Calculated properties

- Li15MnPO7 [P1]: r2SCAN shear modulus of elasticity 24 GPa, Young's modulus E 63 GPa
- YGG (Y3Ga5O12): r2SCAN shear modulus of elasticity 90 GPa, Young's modulus E 230 GPa [expt.: shear modulus = 92 GPa (garnet, single crystal, average from measured elastic constants, Brillouin scattering), Young's modulus = 235 GPa (garnet, single crystal, average from measured elastic constants, Brillouin scattering)]
- TiNb3O4 [P-3m1]: r2SCAN shear modulus of elasticity 101 GPa, Young's modulus E 267 GPa
- Hf4Mo4C7N [P63mc]: r2SCAN shear modulus of elasticity 193 GPa, Young's modulus E 478 GPa